DFT results

Ga<sub>3</sub>Al<sub>5</sub>P<sub>8</sub> in R3m, #160 by PBEsol → formation energy from the elements -0.51 eV/atom
CaIr<sub>2</sub>SiGe in I4mm, #107 by r2SCAN → formation energy from the elements -0.88 eV/atom
BaSr2Mn2O8 in R3m by r2SCAN+rVV10 → formation energy from the elements -2.60 eV/atom
YZrN<sub>2</sub> in P4/mmm, #123 by OFR2 → formation energy from the elements -1.96 eV/atom
AgAlSeTe in I2<sub>1</sub>2<sub>1</sub>2<sub>1</sub>, #24 by SOGGA (remark: doubtful: it includes the strain energy of another functional's geometry) → formation energy from the elements -0.35 eV/atom
La2O3 in R-3 by r2SCAN → formation energy from the elements -3.66 eV/atom [measured: La2O3 (A-type hexagonal, P-3m1): formation enthalpy = -1793.7 kJ/mol]
LiTi<sub>2</sub>As<sub>3</sub> in P-4m2, #115 by rSCAN → formation energy from the elements -0.72 eV/atom
BeHgSn<sub>2</sub>As<sub>4</sub> in I-42m, #121 by MACE-MPA-0 (machine-learned potential) → formation energy from the elements -0.07 eV/atom
Ta<sub>6</sub>Ni<sub>3</sub>Pt in Amm2, #38 by PBEsol (remark: doubtful: it relaxed to a cell whose proportions differ from the given one's by over 8%) → formation energy from the elements -0.25 eV/atom
Sr<sub>2</sub>ZnCd<sub>3</sub>Pb<sub>2</sub>Si<sub>2</sub> in C2, #5 by r2SCAN → formation energy from the elements -0.23 eV/atom
Ta2NbAsP2 in Amm2 by LDA → formation energy from the elements -0.93 eV/atom
Ag<sub>4</sub>SSe in P4mm, #99 by r2SCAN+D3(BJ) → formation energy from the elements -0.09 eV/atom
TaNb<sub>2</sub>TiC<sub>4</sub> in P3m1, #156 by PET-OMat-S (machine-learned potential) → formation energy from the elements -0.20 eV/atom
Zn<sub>4</sub>SeTe<sub>3</sub> in P-4m2, #115 by PBEsol → formation energy from the elements -0.45 eV/atom
YZrIn2 in Fm-3m by rev-vdW-DF2 → formation energy from the elements -0.31 eV/atom
BaCu<sub>2</sub>Si in P6<sub>3</sub>/mmc, #194 by LDA → formation energy from the elements -0.28 eV/atom
Hf<sub>3</sub>NbCN<sub>3</sub> in Amm2, #38 by MACE-MPA-0 (machine-learned potential) → formation energy from the elements -1.47 eV/atom
MgPd3Ag2 in P-3m1 by SCAN (remark: doubtful: it includes the strain energy of another functional's geometry) → formation energy from the elements -0.32 eV/atom
TaNiSb in P6<sub>3</sub>/mmc, #194 by PET-OMat-S (machine-learned potential) → formation energy from the elements 0.00 eV/atom
CsKPbF<sub>6</sub> in P312, #149 by SevenNet-l3i5 (machine-learned potential) → formation energy from the elements -2.47 eV/atom
KAuF<sub>6</sub> in R-3m, #166 by PBEsol → formation energy from the elements -1.55 eV/atom
Y<sub>2</sub>CuO<sub>2</sub> in I4/mmm, #139 by MACE-MPA-0 (machine-learned potential) → formation energy from the elements -2.34 eV/atom
Ti<sub>3</sub>Nb<sub>2</sub>Zn in Cmmm, #65 by r2SCAN → formation energy from the elements -0.03 eV/atom
Ba<sub>2</sub>InO<sub>3</sub>F in P4/nmm, #129 by r2SCAN → formation energy from the elements -2.81 eV/atom
Pt3RhCu2Al6 in I4mm by r2SCAN+SOC → formation energy from the elements -0.76 eV/atom
TiAu<sub>2</sub> in I4/mmm, #139 by LDA → formation energy from the elements -0.50 eV/atom
Sc<sub>2</sub>NS in P6<sub>3</sub>/mmc, #194 by LDA → formation energy from the elements -2.23 eV/atom
YScGa<sub>2</sub>N<sub>4</sub> in P4mm, #99 by PBEsol → formation energy from the elements -0.97 eV/atom
Li<sub>2</sub>SnPbBr<sub>6</sub> in Pm, #6 by HSE06 → formation energy from the elements -1.25 eV/atom
Ag<sub>2</sub>HgSnSTe<sub>3</sub> in Cm, #8 by HSE06 → formation energy from the elements -0.25 eV/atom
InGa<sub>3</sub>P<sub>2</sub>As<sub>2</sub> in P-4m2, #115 by PET-OMAD-S (machine-learned potential) → formation energy from the elements -0.30 eV/atom
Rb<sub>2</sub>K<sub>3</sub>NaF<sub>6</sub> in C2, #5 by PET-MAD-S 1.6 (machine-learned potential) → formation energy from the elements -2.86 eV/atom